Computed values

## CaLaIrZn (space group Amm2)
r²SCAN results
formation energy: -0.53 eV per atom